Computed values

dissociation of adsorbed H2O into OH* and H* on Ru(10-15) carrying 0.6 p-cymene per nm², 1.69 nm² cell, cymene: p-cymene
functional: harmonic transition-state theory on RPBE//rev-vdW-DF2
remark: the search may have missed a lower arrangement of the layer
decadic logarithm of the forward rate coefficient in s⁻¹ at 200 °C: 3.6
decadic logarithm of the forward rate coefficient in s⁻¹ at 300 °C: 5.2
decadic logarithm of the forward rate coefficient in s⁻¹ at 400 °C: 6.3
log10 of the reverse rate coefficient in s⁻¹ per surface site at 300 °C, for unit coverages of the reacting species: -1.6

the reaction MoOF4* → MoF4* + O* on Mo(110) precovered with 10.7 NH per nm², 1.12 nm² cell
functional: harmonic transition-state theory on optB88-vdW//rev-vdW-DF2
remark: the same calculation in rev-vdW-DF2 missed its lab check on clean surfaces' barriers; the barrier may be too high, as the path starts above the reactants' lowest state; the layer rearranges into a higher form than its reference, and a lower one may exist; no saddle, and the path may rise further; may be too fast, as any rise to the separated fragments isn't counted
decadic logarithm of the forward rate coefficient in s⁻¹ at 200 °C: 2.6
decadic logarithm of the forward rate coefficient in s⁻¹ at 300 °C: 4.4
decadic logarithm of the forward rate coefficient in s⁻¹ at 400 °C: 5.7
log10 of the reactive sticking probability at 300 °C, assuming no blocking by the layer: 0.0

SiH3CH3* → SiH2CH3* + H* on Si-terminated Mo3Si(110) with 8.9 Si/nm² preadsorbed, 1.35 nm² surface supercell
functional: harmonic transition-state theory on optB88-vdW//rev-vdW-DF2
remark: the same calculation in rev-vdW-DF2 missed its lab check on clean surfaces' barriers; the barrier may be too low, as DFT didn't follow the whole path
decadic logarithm of the forward rate coefficient in s⁻¹ at 200 °C: 7.1
decadic logarithm of the forward rate coefficient in s⁻¹ at 300 °C: 7.9
decadic logarithm of the forward rate coefficient in s⁻¹ at 400 °C: 8.5
log10 of the reverse rate coefficient in s⁻¹ per surface site at 300 °C, for unit coverages of the reacting species: 1.9
log10 of the reactive sticking coefficient at 300 °C: -2.9

the reaction TiF3* → TiF2* + F* on Si/Ti-terminated C54-TiSi2(131) (axes a < b < c)
functional: harmonic transition-state theory on r²SCAN+rVV10//rev-vdW-DF2
remark: the same calculation in rev-vdW-DF2 missed its lab check on barriers
decadic logarithm of the forward rate coefficient in s⁻¹ at 200 °C: 0.3
decadic logarithm of the forward rate coefficient in s⁻¹ at 300 °C: 2.5
decadic logarithm of the forward rate coefficient in s⁻¹ at 400 °C: 4.0
log10 of the reverse rate coefficient in s⁻¹ per surface site at 300 °C, for unit coverages of the reacting species: 2.8

reaction H2O2* → 2 OH* on Rh(111) precovered with 1.9 (MeCp) per nm², 1.57 nm² surface supercell
functional: harmonic transition-state theory on r²SCAN+rVV10//rev-vdW-DF2
remark: the same calculation in rev-vdW-DF2 missed its lab check on clean surfaces' barriers; the slab's lower magnetic state isn't used
decadic logarithm of the forward rate coefficient in s⁻¹ at 200 °C: 11.9
decadic logarithm of the forward rate coefficient in s⁻¹ at 300 °C: 12.2
decadic logarithm of the forward rate coefficient in s⁻¹ at 400 °C: 12.3
log10 of the reverse rate coefficient in s⁻¹ per surface site at 300 °C, for unit coverages of the reacting species: -14.2

CHCHC(ads) → CHC(ads) + CH(ads) on Al/Cu-terminated θ CuAl2(101)
functional: harmonic transition-state theory on RPBE//rev-vdW-DF2
decadic logarithm of the forward rate coefficient in s⁻¹ at 200 °C: -2.8
decadic logarithm of the forward rate coefficient in s⁻¹ at 300 °C: 0.0
decadic logarithm of the forward rate coefficient in s⁻¹ at 400 °C: 1.9
log10 of the reverse rate coefficient in s⁻¹ per surface site at 300 °C, for unit coverages of the reacting species: 9.0

RhCl(CO)2* → Rh(CO)2* + Cl* on Al/Rh-terminated RhAl(110) with 5.9 preadsorbed CH3 per nm², 1.01 nm² surface supercell
functional: harmonic transition-state theory on optB88-vdW//rev-vdW-DF2
remark: the same calculation in rev-vdW-DF2 missed its lab check on clean surfaces' barriers; it may split as it lands; no saddle, as the path falls straight to the products; may be too fast, as any rise to the separated fragments isn't counted
decadic logarithm of the forward rate coefficient in s⁻¹ at 200 °C: 13.0
decadic logarithm of the forward rate coefficient in s⁻¹ at 300 °C: 13.1
decadic logarithm of the forward rate coefficient in s⁻¹ at 400 °C: 13.1

reaction CH3OH* → CH3* + OH* on Ir(111) precovered with 1.9 acac per nm², 1.61 nm² cell, acac: acetylacetonate
functional: harmonic transition-state theory on RPBE//rev-vdW-DF2
remark: the barrier may be too high, as the path starts above the reactants' lowest state; only an estimate, as no saddle converged; the reactant is unbound in this method, so this means little
decadic logarithm of the forward rate coefficient in s⁻¹ at 200 °C: -8.5
decadic logarithm of the forward rate coefficient in s⁻¹ at 300 °C: -4.6
decadic logarithm of the forward rate coefficient in s⁻¹ at 400 °C: -1.8

SiH4* → SiH3* + H* step on Ni-terminated δ-Ni2Si(100), indexed with b < a < c, at an Cl precoverage of 5.7 nm⁻², 1.05 nm² surface supercell
functional: harmonic transition-state theory on RPBE//rev-vdW-DF2
decadic logarithm of the forward rate coefficient in s⁻¹ at 200 °C: 8.4
decadic logarithm of the forward rate coefficient in s⁻¹ at 300 °C: 9.2
decadic logarithm of the forward rate coefficient in s⁻¹ at 400 °C: 9.8
log10 of the reverse rate coefficient in s⁻¹ per surface site at 300 °C, for unit coverages of the reacting species: 8.2
log10 of the reactive sticking probability at 300 °C, assuming no blocking by the layer: -1.6

the reaction CH2CHC* → CHCHC* + H* on Al-terminated Ni2Al3(10-11)
functional: harmonic transition-state theory on RPBE//rev-vdW-DF2
decadic logarithm of the forward rate coefficient in s⁻¹ at 200 °C: 3.0
decadic logarithm of the forward rate coefficient in s⁻¹ at 300 °C: 4.8
decadic logarithm of the forward rate coefficient in s⁻¹ at 400 °C: 6.1
log10 of the reverse rate coefficient in s⁻¹ per surface site at 300 °C, for unit coverages of the reacting species: 3.8

reaction Ru(acac)2(CO)2* → Ru(acac)(CO)2* + acac* on Al/Ru-terminated RuAl(110), acac: acetylacetonate
functional: harmonic transition-state theory on optB88-vdW//rev-vdW-DF2
remark: the same calculation in rev-vdW-DF2 missed its lab check on barriers; DFT didn't follow the whole path
decadic logarithm of the forward rate coefficient in s⁻¹ at 200 °C: 5.3
decadic logarithm of the forward rate coefficient in s⁻¹ at 300 °C: 6.7
decadic logarithm of the forward rate coefficient in s⁻¹ at 400 °C: 7.7
log10 of the reverse rate coefficient in s⁻¹ per surface site at 300 °C, for unit coverages of the reacting species: -6.8
log10 of the reactive sticking coefficient at 300 °C: 0.0

reaction MoF6* + SiI3* → MoF5* + SiFI3* on the Si-terminated Mo5Si3(110) surface
functional: harmonic transition-state theory on RPBE//rev-vdW-DF2
remark: the path may rise further; a much lower path may exist; only an estimate, as no saddle converged; further bonds break past the saddle
log10 of the forward rate constant in s⁻¹ at 200 °C, per site at unit coverages: 3.9
log10 of the forward rate constant in s⁻¹ at 300 °C, per site at unit coverages: 5.5
log10 of the forward rate constant in s⁻¹ at 400 °C, per site at unit coverages: 6.7
log10 of the reverse rate coefficient in s⁻¹ per surface site at 300 °C, for unit coverages of the reacting species: 4.3